Computed values

Within r2SCAN, MnFe6Al3 (P21/m) is found to have a largest local moment of 3.26 μ_B, a saturation magnetization of 1.65 T, a modulus of the electron spin polarization P(EF) of 21 % and a lowest energy among non-FM spin configurations, referenced to FM of 26 meV per magnetic atom.
Within r2SCAN+rVV10, monoclinic In23CmAs8Se24 (Cm, monoclinic) (remark: the magnetic order is undecided) is found to have a largest local moment of 6.69 μ_B, a saturation magnetization of 0.05 T and a lowest energy among non-FM spin configurations, referenced to FM of 0.0 meV per magnetic atom.
Within r2SCAN+U, monoclinic Cr7ThTiSn8As7O48 (C2, monoclinic) (remark: the magnetic order is undecided) is found to have a largest local moment of 2.43 μ_B, a saturation magnetization of 0.05 T and a lowest energy among non-FM spin configurations, referenced to FM of -0.5 meV per magnetic atom.
V2RuPd (P4/nmm) was studied in r2SCAN, where its largest local moment equals 1.25 μ_B, its saturation magnetization equals 0.00 T, its modulus of the electron spin polarization P(EF) equals 0.00 % and its lowest energy among non-FM spin configurations, referenced to FM equals -26 meV per magnetic atom.
cubic Ti4Co9Al3 (Pm-3m, cubic) was studied in r2SCAN, where its largest local moment equals 2.26 μ_B, its saturation magnetization equals 0.58 T, its modulus of the electron spin polarization P(EF) equals 67 % and its lowest energy among non-FM spin configurations, referenced to FM equals 15 meV per magnetic atom.
orthorhombic LaMgSn (Pnma, orthorhombic) was studied in r2SCAN, where its largest local moment equals 0.29 μ_B, its saturation magnetization equals 0.11 T, its modulus of the electron spin polarization P(EF) equals 29 % and its lowest energy among non-FM spin configurations, referenced to FM equals 33 meV per magnetic atom.
Within r2SCAN+U, triclinic Y7AlW8O32 (P1, triclinic) is found to have a largest local moment of 0.44 μ_B, a saturation magnetization of 0.16 T and a lowest energy among non-FM spin configurations, referenced to FM of 1 meV per magnetic atom.
rhombohedral VW8In (R3m, rhombohedral) was studied in r2SCAN (remark: the magnetic order is undecided), where its largest local moment equals 0.91 μ_B, its saturation magnetization equals 0.00 T, its modulus of the electron spin polarization P(EF) equals 0.00 % and its lowest energy among non-FM spin configurations, referenced to FM equals -3 meV per magnetic atom.
tetragonal GaRh2O6 (P4_2/mnm, tetragonal) was studied in r2SCAN, where its largest local moment equals 0.37 μ_B, its saturation magnetization equals 0.00 T, its modulus of the electron spin polarization P(EF) equals 0.00 % and its lowest energy among non-FM spin configurations, referenced to FM equals -8 meV per magnetic atom.
Within r2SCAN+rVV10, monoclinic Cs12O3Te2 (P2_1/m, monoclinic) (remark: the magnetic order is undecided) is found to have a largest local moment of 0.02 μ_B, a saturation magnetization of 0.02 T and a modulus of the electron spin polarization P(EF) of 64 %.
Measurements on CoO (Fm-3m) find an ordered moment of 3.8 μB (for Co, bulk). tetragonal CoO (P4/nmm, tetragonal) was studied in r2SCAN+U+rVV10, where its largest local moment equals 2.50 μ_B, its saturation magnetization equals 0.00 T and its lowest energy among non-FM spin configurations, referenced to FM equals -73 meV per magnetic atom.
monoclinic Ag3CrF6 (C2/c, monoclinic) was studied in r2SCAN (remark: the magnetic order is undecided), where its largest local moment equals 2.40 μ_B, its saturation magnetization equals 0.26 T and its lowest energy among non-FM spin configurations, referenced to FM equals 0.0 meV per magnetic atom.